With rev-vdW-DF2//r2SCAN+rVV10, we obtain for the reaction [C7H5O2]* + Ru(EtCp)2 → EtCp* + [C7H5O2]Ru(EtCp) (Ru(EtCp)2 = bis(ethylcyclopentadienyl)ruthenium) at a full inhibitor layer of benzoic acid (bound by PhCOOH + NH2* → C7H5O2* + NH3; 4.3 per nm²), less one molecule per cell, on a-Si3N4 surface bearing 4.3 NH2 groups and 4.3 NH groups per nm² (1.16 nm² cell) (remark: not checked against measurements; from a constrained structure, not a true saddle; its edge-sharing tetrahedra may be unusually reactive; one patch of a glass that a learned potential made; the slab has a lower form) an E_TS relative to the separated reactants of 6.24 eV and an activation barrier from the adsorbed state of 6.95 eV. With rev-vdW-DF2//r2SCAN+rVV10, we obtain for the reaction O-H* + HfCl4 → O-HfCl3* + HCl at a full inhibitor layer of butylphosphonic acid (bound by BuPO3H2 + OH* → PC4H10O3* + H2O; 4.5 per nm²), less one molecule per cell, on hydroxylated m-ZrO2(-111) with 4.5 × 10¹⁴ bridging OH/cm² (1.33 nm² cell) (remark: not checked against measurements; from a constrained structure, not a true saddle; the reference layer relaxed to a lower form; the true top may be higher) an E_TS relative to the separated reactants of 0.50 eV, an activation barrier from the adsorbed state of 0.92 eV and a change in transition-state energy on inhibition, inhibited minus uninhibited, most favourable site on each surface of 2.46 eV. With optB88-vdW//r2SCAN+rVV10, we obtain for the reaction Mo(CO)6 → Mo(CO)5* + CO at a full inhibitor layer of butanoic acid (bound by nPrCOOH + OH* → C4H7O2* + H2O; 3.4 per nm²), less one molecule per cell, on a-SiO2 with a surface OH coverage of 4.1 per nm² (1.45 nm² cell) (remark: not checked against measurements; one patch of a glass that a learned potential made; the slab has a lower form) an E_TS relative to the separated reactants of 0.31 eV, an activation barrier from the adsorbed state of 1.20 eV, a change in transition-state energy on inhibition, inhibited minus uninhibited, most favourable site on each surface of 0.17 eV, a ΔE_r for forming the adsorbed products from the non-interacting reactants of -0.27 eV and an energy of the separated products relative to the separated reactants of -0.08 eV. With rev-vdW-DF2//r2SCAN+rVV10, we obtain for the reaction Hf(NMe2)4 → C8H23HfN4* + H* (by C-H scission; Hf(NMe2)4 = tetrakis(dimethylamido)hafnium) at a full inhibitor layer of benzotriazole (bound by benzotriazole → C6H5N3*; 2.0 per nm²), less one molecule per cell, on bare W(110) (1.48 nm² cell) (remark: not checked against measurements) an E_TS relative to the separated reactants of -1.40 eV, an activation barrier from the adsorbed state of 0.43 eV, a change in transition-state energy on inhibition, inhibited minus uninhibited, most favourable site on each surface of 1.64 eV and a ΔE_r for forming the adsorbed products from the non-interacting reactants of -2.52 eV. With HSE06-D3(BJ)//r2SCAN+rVV10, we obtain for the reaction MoCl5 → MoCl4* + Cl* at a full inhibitor layer of butylphosphonic acid (bound by BuPO3H2 + OH* → PC4H10O3* + H2O; 5.4 per nm²) on a-Al2O3 with a surface OH coverage of 7.2 per nm² (1.11 nm² cell) (remark: not checked against measurements; from a constrained structure, not a true saddle; one patch of a glass that a learned potential made; the reference layer relaxed to a lower form; the slab has a lower form) an E_TS relative to the separated reactants of 9.24 eV, an activation barrier from the adsorbed state of 9.85 eV and a change in transition-state energy on inhibition, inhibited minus uninhibited, most favourable site on each surface of 11.20 eV. With r2SCAN+rVV10, we obtain for the reaction O-[C6H11]* + Hf(NMe2)4 → O-Hf(NMe2)3* + [C6H11]NMe2 (Hf(NMe2)4 = tetrakis(dimethylamido)hafnium) at a full inhibitor layer of 3-hexyne (bound by hexyne + H* → C6H11*; 2.5 per nm²) on amorphous HfO2 with 6.7 OH per nm² (1.19 nm² cell) (remark: not checked against measurements; an unconfirmed saddle; one patch of a glass that a learned potential made) an E_TS relative to the separated reactants of 0.63 eV and an activation barrier from the adsorbed state of 1.40 eV. With optB88-vdW//r2SCAN+rVV10, we obtain for the reaction [C5H14NSi]* + Ti(NMe2)4 → NMe2* + [C5H14NSi]Ti(NMe2)3* (Ti(NMe2)4 = tetrakis(dimethylamido)titanium) at a full inhibitor layer of (dimethylamino)trimethylsilane (bound by SiMe3(NMe2) → SiC5H14N* + ½ H2; 1.9 per nm²) on bare Ru(0001) (1.57 nm² cell) (remark: not checked against measurements; from a constrained structure, not a true saddle) an E_TS relative to the separated reactants of 1.42 eV and an activation barrier from the adsorbed state of 2.27 eV. Calculations on the reaction Hf(NEtMe)4 → Hf(NEtMe)3* + NEtMe* (dissociative adsorption) on clean TiN(100) (1.16 nm² cell) with r2SCAN+rVV10 (remark: this method missed its lab check on barriers; crowded by its periodic images) yield an E_TS relative to separated reactants of -1.79 eV and a reverse barrier height E_b,rev of 0.62 eV. Calculations on the reaction [C4H9O3P]H* + Hf(NEtMe)4 → [C4H9O3P]Hf(NEtMe)3* + HNEtMe (Hf(NEtMe)4 = tetrakis(ethylmethylamido)hafnium) at a full inhibitor layer of butylphosphonic acid (bound by BuPO3H2 → PC4H10O3* + ½ H2; 5.4 per nm²), less one molecule per cell, on bare Cu(111) (1.48 nm² cell) with optB88-vdW//r2SCAN+rVV10 (remark: not checked against measurements; an unconfirmed saddle; the reference layer relaxed to a lower form) yield an E_TS relative to the separated reactants of 0.68 eV and an activation barrier from the adsorbed state of 1.54 eV.